Simulation summary

Calculations on the point defect Va_W^0 in WMn2Si (space group P4/mmm) (32-atom supercell) with vdW-DF2 yield a largest atomic spin magnetic moment of 0.855 μB.

Calculations on the point defect W_Ag in AgAlS2 (space group P3m1) (substituted fraction x = 1/9) with HSE06 yield a unit-cell edge length a of 3.514 Å, a c-axis lattice parameter of 6.895 Å, an average bond length at the dopant site (4 nearest neighbors) of 2.565 Å and a volumetric strain based on volume per atom of 0.262 %.

With r2SCAN+D3(BJ)+SOC, we obtain for the point defect Cl_Se (site 1 of 3) in TaSn3S4Se4 (space group Pm) (substituted fraction x = 1/8) (remark: doubtful: it includes the strain energy of another functional's geometry) a substitutional energy of -0.94 eV.

Calculations on the point defect He_i^0 in TlAu3O6 (space group C2/m) (30-atom supercell) with HSE06+D3(BJ) yield a calculated largest gap near E_F of 2.529 eV and a calculated HOMO-LUMO gap of 2.529 eV.

With HSE06, we obtain for a (11-20)-oriented BaSrPd2P2 surface (space group P-3m1) (film 8.3 angstroms in thickness) (remark: doubtful: it includes the strain energy of another functional's geometry) a surface energy per unit area of 0.93 J m⁻².

With HSE06, we obtain for a (110)-oriented BeCd2O3 surface (space group Cmc21) (film 5.0 angstroms in thickness) an ionisation energy of 6.10 eV.

Calculations on the (010) surface of Ca2YAu3 (space group Cmmm) (15.2 Å film) with PBEsol yield an average DOS within approximately ±0.2 eV of the Fermi level of 0.655 states/eV per atom.

Calculations on a (110)-cut slab of Y2ZnIn (~8 Å thick) with HSE06 (remark: doubtful) yield an average DOS within approximately ±0.2 eV of the Fermi level of 0.573 states/eV per atom.

Calculations on a (110)-oriented SrGeV2O8 surface (space group C2/m) (film 9.2 angstroms in thickness) with SCAN+rVV10 yield a calculated minimum vertical band gap of 3.075 eV.

With OFR2, we obtain for HfIrRhSn (space group I-4m2) (remark: doubtful: the average over energy may be far from the value at the Fermi level itself, and can even change the other way) an average DOS within approximately ±0.4 eV of the Fermi level of 0.428 states/eV per atom.

Calculations on Hf5Ru4In (space group P4/mmm) with PBEsol yield an average DOS within approximately ±0.2 eV of the Fermi level of 0.352 states/eV per atom.

With HSE06, we obtain for W2IrRh3Al2 (space group I4mm) a polycrystalline longitudinal sound velocity of 6.042 km s⁻¹, a transverse sound velocity v_t of the polycrystalline aggregate of 3.481 km s⁻¹ and a Debye temperature from elastic constants of 479.9 K.

Calculations on NaHg2GaO4 (space group I-42m) with HSE06 yield an E_form of -1.04 eV/atom.

Calculations on the point defect Cu_Mg in MgZn3O4 (space group Cmcm) (substituted fraction x = 1/4) with r2SCAN+D4 yield a net μ_spin per cell of 1 μB and a largest atomic spin magnetic moment of 0.667 μB.

Calculations on KOsOBr4 (space group C2/m) with r2SCAN+rVV10 yield a magnetization M of 0.14 μ_B/atom.

Calculations on the point defect Pd_i^0 in Y3RhPd2InSn2 (space group Cm) (27-atom supercell) with HSE06 yield an average DOS within approximately ±0.4 eV of the Fermi level of 0.366 states/eV per atom.